First-principles data

## cubic diamond (carbon), substitutional Br, charge state +1
PBEsol (partly with r2SCAN force constants) + T-matrix results
remark: not checked against measurements; from a small supercell, whose images affect the defect strongly; the force constants are rough
lowest resonant phonon-scattering frequency (sharp or broad, from the scattering phase shifts): 6.9 THz